With GGA-PBEsol, we obtain for randomly distributed Ni vacancies in nickel disilicide [Fm3̄m] (12.1 per 100 lattice sites, or 36% of the Ni sites) a minimum interatomic distance r_min for Ni-Ni pairs of 3.57 Å, a smallest separation between any nickel atom and its nearest silicon neighbour of 2.27 Å and a minimum interatomic distance r_min for Si-Si pairs of 2.36 Å. With transition-state theory on RPBE//r2SCAN+rVV10, we obtain for the ligand transfer F* + BBr3 → Br* + BFBr2, which hands Br to a top Si atom (originally bonded to 3 O and 1 F) on (101) surface of α-cristobalite SiO₂ with 4.9 F/nm² (1.63 nm² cell) (remark: r2SCAN+rVV10 missed its lab check on barriers) a log10 of the reaction rate per free site (s⁻¹) from the gas at 1 Torr and 150 °C of -21.9, a log10 of the reaction rate per free site (s⁻¹) from the gas at 1 Torr and 250 °C of -17.7 and a log10 of the reaction rate per free site (s⁻¹) from the gas at 1 Torr and 350 °C of -14.7.